First-principles data

trigonal Fe₂Co₃Pt [#164], +1.2% axial strain in the [0001] direction by PET-OMat-S (machine-learned potential) -> average volume per atom 12 Å³/atom
monoclinic Ag₃LaGa₂O₆ [#12], +2% axial strain in the [100] direction by DFT (r2SCAN) -> average volume per atom 14 Å³/atom